Calculated properties

When hexagonal Sr5InGa5 [P-6m2, No. 187] is calculated with OFR2, the average DOS within approximately ±0.4 eV of the Fermi level is 0.546 states/eV per atom.
We ran BLYP on a nickel-for-silver substitution in cubic NaAg3S2 [Fd-3m, No. 227] (1 in 12) (remark: doubtful: it includes the strain energy of another functional's geometry) and found that its energy of substitution is 0.53 eV.
When KTl2Br3 [Immm] is calculated with DFT (PBEsol), the transverse sound velocity v_t of the polycrystalline aggregate is 1.181 km s⁻¹ and the θ_D from the mean sound velocity is 120.1 K.
We ran r²SCAN+rVV10 on As substituting for Se (site 3 of 5) in Ge8SSe7 [Pm] (1 in 14) and found that its unit cell dimension a is 4.549 Å, its b-axis length is 7.489 Å, its cell length c is 10.82 Å, its mean dopant–neighbour distance over the 3 closest atoms is 2.512 Å and its relative change in volume per atom is -1.280 %.
When tetragonal AgCd2AlS4 [I-42m, No. 121] is calculated with CAM-B3LYP, the computed energy gap is 5.21 eV.
We ran r2SCAN meta-GGA on Ni substituting for In in TiAl3-type Pd3In [I4/mmm] (1 in 8) and found that its unit cell dimension a is 4.066 Å, its cell length c is 7.630 Å, its mean dopant–neighbour distance over the 12 closest atoms is 2.765 Å and its relative change in volume per atom is -1.331 %.
We ran vdW-DF on Sc4Rh5In [P4/mmm] and found that its computed energy gap is 0.00 eV.
When a cadmium-for-ruthenium substitution in tetragonal RuAl2 [I4/mmm, No. 139] (1 in 16) is calculated with r2SCAN meta-GGA, the unit cell dimension a is 3.145 Å, the cell length c is 8.443 Å, the mean dopant–neighbour distance over the 14 closest atoms is 2.858 Å and the relative change in volume per atom is 1.444 %.
When orthorhombic Mn4Pt2CuAg [C222, No. 21] is calculated with optB86b-vdW (remark: not the ground state; doubtful: it includes the strain energy of another functional's geometry), the formation energy referenced to the I-4m2 phases of Mn2PtCu and Mn2PtAg is 10.62 meV/atom.
When a (1 1 0)-oriented orthorhombic CoAsO4 surface [Imma, No. 74] (6.0 Å film) is calculated with HSE06 hybrid DFT, the computed E_g (direct) is 3.644 eV.
When HfZrMo [I4mm] is calculated with r²SCAN+SOC, the average DOS within approximately ±0.2 eV of the Fermi level is 1.399 states/eV per atom and the mean Fermi speed is 3.156 10⁵ m/s.
When Sb6Se2Te7 [Cm] is calculated with HSEsol, the computed E_g (direct) is 0.353 eV and the harmonic average of the effective mass of holes over crystal directions is 0.131 mₑ.